Computed values

When triclinic C$_{11}$H$_{14}$N$_{2}$O$_{4}$ (P-1) is calculated with r2SCAN+rVV10 shifted to the HSE06 gap, the calculated offset of the absorption onset above the band gap is 0.03 eV, the photon energy at which the direct absorption coefficient reaches 10 μm⁻¹ is 2.80 eV, the direct optical absorption coefficient α at λ = 589 nm is 0.00 per μm and the ideal PCE at 0.5 μm absorber thickness (direct transitions only) is 5.7 %.